Calculated properties

Calculations on Al2BN3 (space group P3m1) with PBEsol yield a calculated smallest direct gap of 4.460 eV. Calculations on a sheet of GeTe with LDA yield a lattice constant a of 3.940 Å, a mean distance to the nearest neighbour of 2.720 Å and a height between the outermost atoms of 3.378 Å.